DFT results

We ran r2SCAN-D4/SMD//B3LYP-D4 on Si-H bond cleavage in Si(SiH3)(SnH3)(OH)-H (a cluster model of SiGeSn) by F⁻ in aqueous solution (3 additional explicit H₂O, etchant at 1 mol L⁻¹, associative reaction path) (remark: this method missed its lab check) and found that its Gibbs energy of the reactant complex relative to the separated reactants (25 °C) is 12.8 kJ/mol, its Gibbs energy of the intermediate relative to the separated reactants (adduct, 25 °C) is 26.4 kJ/mol, its Gibbs energy of the second transition state relative to the separated reactants (Si-H breaks and 3 H transfers, 25 °C) is 63.9 kJ/mol and its Gibbs energy of the product complex relative to the separated reactants (25 °C) is -50.1 kJ/mol.
When an In atom (bonded to 6 O; 3.53 Å from the defect) at an O vacancy (charge 0; the missing O was bonded to 1 In and 2 Ga; nearest metals In at 1.5 Å, Ga at 1.6 Å, Ga at 2.4 Å, Zn at 2.7 Å and In at 3.4 Å) in amorphous In-Ga-Zn-O (In:Ga:Zn = 3:1:1) is calculated with r2SCAN meta-GGA (remark: not checked against measurements; a learned potential made the glass; with the core hole its sign may differ), the initial-state In 1s binding-energy shift (relative to its element's mean in the defect-free film) is 0.07 eV and the initial-state In 1s binding-energy shift (relative to the same atom without the defect) is 0.14 eV.
We ran harmonic transition-state theory on RPBE//rev-vdW-DF2 on the elementary step HCOOH* → HCOO* + H* on PF3-covered Rh(111) with 3.0 preadsorbed PF3 per nm² (1.01 nm² of surface per periodic cell) (remark: any barrier to entering the layer is left out) and found that its log10 of the reaction probability per collision from the gas (300 °C, if the layer doesn't block it) is -7.0.
We ran r2SCAN+rVV10 on scandium-doped ZrO2 in the polar Pca2_1 phase, Sc on 12.5% of cation sites with compensating V_O on 3.12% of O sites (polar-phase (001) in-plane lattice, ε∥ = +2%, this phase in its lowest-energy epitaxial orientation, single quasirandom Zr28Sc4O62 supercell) and found that its volume per cation site is 34.51 Å³ and its mean in-plane stress (positive if tensile) is 5.3 GPa.
We ran LAK with a full core hole on r2SCAN geometries on an O atom (neighbours Ga at 1.84 Å (which has 4 O), Zn at 1.92 Å (4 O), Zn at 2.01 Å (4 O)) in amorphous gallium-zinc oxide (1:1 Ga:Zn) (no defects, quench #6, broadening = 1 eV, energy calibrated to expt. ZnO peak) (remark: such values missed their lab check; a learned potential made the glass) and found that its onset of the O K-edge absorption (where the cross-section reaches 0.25 Mb) is 531.99 eV, its centroid of the O K-edge absorption (over 528 to 548 eV) is 538.50 eV, its peak energy of the O K-edge absorption (1st of 2 peaks) is 533.7 eV and its peak energy of the O K-edge absorption (2nd of 2 peaks) is 537.3 eV.
We ran r2SCAN+rVV10 on the band of the bend of OH bonded to Mg and Si (the higher in wavenumber of 2 such; one mode per cell) at the reacting site after the step Mg-O-H* + HfCl4 → Mg-O-HfCl3* + HCl (earlier: MgCp2 binds at O-H and loses Cp as CpH, then H2O replaces the grafted group's Cp with OH, releasing CpH) on (101)-oriented alpha-cristobalite SiO2 with 4.9 Q3 Si-OH surface sites per nm² (cell covering 1.6 square nanometres) (remark: not checked against measurements; the product may have lower forms) and found that its infrared intensity (per cell, field normal to the surface) is 2.9 km/mol.
We ran TASK on (V_N + O) near the interface of GaN(0001) with overlying HfO2 (d = 1.5 Å into GaN, interface 1: Ga-polar GaN(0001)/HfO2) (remark: one site in one model; its depth differs with its charge; the same calculation in HSE06 missed its lab check) and found that its transition level above valence band of GaN (+1/-1) is 2.81 eV.
We ran r2SCAN with a full core hole on an O atom (neighbours Ga at 1.83 Å (which has 4 O), Ga at 1.91 Å (4 O), Zn at 2.00 Å (5 O); 2.59 Å from the defect) at an O vacancy (charge 0; the missing O was bonded to 3 Ga; nearest metals Ga at 1.5 Å, Ga at 1.8 Å, Ga at 2.4 Å, Zn at 3.2 Å and Ga at 3.5 Å) in amorphous gallium-zinc oxide (5:1 Ga:Zn) (1 eV broadening, energies calibrated against the measured ZnO peak) (remark: such values missed their lab check; a learned potential made the glass) and found that its onset of the O K-edge absorption (where the cross-section reaches 0.25 Mb) is 532.02 eV, its centroid of the O K-edge absorption (over 528 to 548 eV) is 538.59 eV, its peak energy of the O K-edge absorption (1st of 5 peaks) is 535.3 eV, its peak energy of the O K-edge absorption (2nd of 5 peaks) is 538.2 eV, its peak energy of the O K-edge absorption (3rd of 5 peaks) is 540.6 eV and its peak energy of the O K-edge absorption (4th of 5 peaks) is 542.7 eV.
We ran PBEsol (partly with r2SCAN force constants) + T-matrix and Boltzmann transport on Ce on Ga's site in beta-Ga2O3 [C2/m] (octahedral Ga site, charge +1, no free-carrier scattering, 1e20 defects/cm³) (remark: the same calculation in r2SCAN missed its lab check on dopants that give free carriers; the defect's scattering is probably a little low) and found that its mean phonon-defect scattering rate from the force-constant change alone (1.5 THz) is 7.7 ns⁻¹, its mean phonon-defect scattering rate from the force-constant change alone (2 THz) is 98 ns⁻¹, its mean phonon-defect scattering rate from the force-constant change alone (3 THz) is 79 ns⁻¹, its mean phonon-defect scattering rate from the force-constant change alone (4 THz) is 80 ns⁻¹ and its mean phonon-defect scattering rate from the force-constant change alone (6 THz) is 76 ns⁻¹.
When Zr substituting for Al at the (101)[010] symmetric tilt grain boundary in θ-CuAl2 (one solute atom per 0.92 nm²) is calculated with r2SCAN meta-GGA (remark: not checked against measurements; a lower structure of the clean boundary exists), the segregation energy from a substitutional site in bulk CuAl2 (negative if bound) (most stable site) is -0.22 eV.
We ran rev-vdW-DF2 on SiCl2N(CH3)2* → SiClN(CH3)2* + Cl* on Si-terminated HfSi(210) (b < c < a) (remark: this method missed its lab check) and found that its activation barrier from the adsorbed reactant is 0.00 eV.
We ran r2SCAN+rVV10 on a 4-atom Mn cluster on Pt(111) (unreacted with the surface) (remark: this method missed its lab check) and found that its energy of the heaped or upright form less the flat-lying form is 2.22 eV.